DFT results

1. BaTiO3 [Amm2], (010) surface: r2SCAN+rVV10 surface energy σ 1.39 J/m2
2. LiO3Pa [Pm-3m], (210) surface, terminated at a different atomic plane: r2SCAN meta-GGA (remark: perhaps lowered by a distortion) surface energy σ 0.62 J/m2
3. BaCuSi [P63/mmc], (11-20) surface: DFT (PBE) surface energy σ 0.70 J/m2
4. In3Pt2 [P-3m1], (11-20) surface: r2SCAN+rVV10 surface energy σ 1.19 J/m2
5. L12 Au3Pt, (221) surface: r2SCAN+rVV10 surface energy σ 1.57 J/m2
6. RaNi12B6 [Cmc21], (001) surface, another cut, no spin: r2SCAN meta-GGA surface energy σ 1.89 J/m2
7. B2CLaRh2 [I4/mmm], (101) surface: r2SCAN meta-GGA surface energy σ 1.88 J/m2
8. P4Th3 [I-43d], (100) surface: r2SCAN meta-GGA (remark: may be polar) surface energy σ 1.29 J/m2
9. Be4CsLaN4 [P4/mbm], (001) surface, terminated at a different atomic plane: r2SCAN+rVV10 (remark: may be polar) surface energy σ 0.96 J/m2
10. SrIr2Al2 [P4/nmm], (100) surface: r2SCAN meta-GGA surface energy σ 1.51 J/m2
11. CuLa3S7Si [P63], (20-21) surface: r2SCAN meta-GGA surface energy σ 0.77 J/m2
12. B2 AlCo [Pm-3m], (111) surface, spin-paired calculation: DFT (PBE) surface energy σ 2.58 J/m2
13. LiNOTi [P-3m1], (0001) surface: r2SCAN+rVV10 surface energy σ 0.17 J/m2
14. B6Ba2CdO12 [R-3], (01-15) surface: r2SCAN+rVV10 surface energy σ 0.57 J/m2
15. AsBaNi [P21/c], (100) surface, spin-paired calculation: r2SCAN meta-GGA surface energy σ 0.59 J/m2
16. Ir3SiZr5 [P63/mcm], (11-21) surface: r2SCAN meta-GGA surface energy σ 1.65 J/m2